Compound; Case; Functional; Remark; Zn 2p core-level shift (CLS) from the mean Zn binding energy in the pristine film [eV]
amorphous InGaZnO4 (cooled at 3 K/ps); "Zn atom (neighbours O at 1.92, 1.99, 2.01 and 2.25 Å; nearest metal Zn at 3.04 Å; 3.04 Å from the defect) at an O vacancy (charge +2; the missing O was bonded to 1 In, 1 Ga and 2 Zn; nearest metals Zn at 1.8 Å, Zn at 1.8 Å, Ga at 2.7 Å, In at 3.0 Å and Zn at 3.0 Å)"; r²SCAN ΔSCF; "not checked against measurements; a learned potential made the glass; includes a lasting rearrangement of the glass; without the cell's charged background, about 0.2 eV higher per unit of positive charge"; 0.70